Compound & Space group & System & Theory & Remark & Result & experiment \\
\hline
indium telluride InTe & - & two-dimensional (2D) nanosheet & DFT-LDA & - & EA 3.95 eV & - \\
spinel Sn3N4 & Fd-3m & - & HSE06@PBE & doubtful: the result may owe much to the strain of another method's geometry & calculated energy band gap 1.91 eV & band gap = 1.55 eV (γ, spinel) \\
Ba2BiSbO6 & Fm-3m & - & GLLB-SC & - & calculated energy band gap 3.19 eV & - \\
lithium niobium oxide Li$_2$Nb$_4$O$_{11}$ & C2/m & under 12 GPa & PBE+D3(BJ) & doubtful & m$_h$* (harmonic average over directions) 3.661 m0 & - \\
Lu-La-Sn compound LuLaSn$_6$ & P4/mmm & - & SevenNet-0 (machine-learned potential) & - & bulk modulus K 56 GPa & - \\
Ni-Cu compound NiCu$_5$ & C2/m & - & EAM (force field) & - & atomic volume 11.8 Å³/atom & - \\
platinum iridium silicide PtIrSi$_2$ & Pm & - & GGA-PBEsol & - & D(E) averaged from about 0.4 eV below to about 0.4 eV above E$_F$ 0.166 states/eV per atom & - \\
ZnSnO2 & P4/nmm & - & rev-vdW-DF2 & doubtful & unit-cell parameter c 8.796 Å & - \\